Simulation summary

According to r2SCAN meta-GGA, Zn7Cu2Ni2 [Imm2, No. 44] has a crystallographic density D_x of 8.26 g/cm^3.
At the r2SCAN+U level, MnCoCuO4 [P4122, No. 91] shows a crystallographic density D_x of 5.88 g/cm^3.
According to r2SCAN+rVV10, C3H10N2TeZn [Pbcm, No. 57] has a crystallographic density D_x of 2.54 g/cm^3.
At the r2SCAN meta-GGA level, AuNiTa2 [P4mm, No. 99] (remark: elastically unstable) shows a crystallographic density D_x of 16.1 g/cm^3.